Calculated properties

AM05 run on ordered Sn0.5Ge0.5S0.5Te0.5 (Pm), neutral germanium vacancy (V_Ge), 32-atom cell finished: calculated electronic gap between occupied and empty levels = 0.000 eV
HSE12s run on CGaTi2 MAX phase, tin atom occupying a gallium lattice site (Sn_Ga), 1 in 8 finished: density of states N(E) averaged over approximately E_F ± 0.4 eV = 0.258 states/eV per atom